[SG4] La2Mg6SiGe (Amm2) (remark: doubtful: it includes the strain energy of another functional's geometry): ΔH_f = -0.33 eV/atom
[HSE06] ZnIn4As4S (R3m): ΔH_f = -0.43 eV/atom
[PBEsol] TiAu2Ga (P4/mmm): ΔH_f = -0.32 eV/atom
[LDA] As2SbTe3 (P-3m1) (remark: doubtful: it includes the strain energy of another functional's geometry): ΔH_f = 0.01 eV/atom
[PBEsol] La5ScP6 (C2/m): ΔH_f = -1.50 eV/atom
[MS-B86bl] Ag4IrNiAl6 (P4mm) (remark: doubtful: it includes the strain energy of another functional's geometry): ΔH_f = -0.33 eV/atom
[PBEsol] NdCN2F (Cmcm): ΔH_f = -1.65 eV/atom
[PBEsol] AgCu2Sn4 (R-3m): ΔH_f = -0.03 eV/atom
[LDA] C7Cl5N (Pc) (remark: doubtful: it includes the strain energy of another functional's geometry): ΔH_f = 0.10 eV/atom
[r2SCAN+SOC] W3Ru3AgAl (Pmm2): ΔH_f = 0.29 eV/atom
[rev-vdW-DF2] Hf2TaTe6 (C2/m): ΔH_f = -0.63 eV/atom
[SevenNet-0 (machine-learned potential)] BeCu3O4 (P-43m): ΔH_f = -1.01 eV/atom